Computed values

We ran LDA on ordered PtSe1.2Te0.8 in P3m1 (+2.25% uniaxial strain along [11-20]) and found that its calculated band gap is 0.0 eV.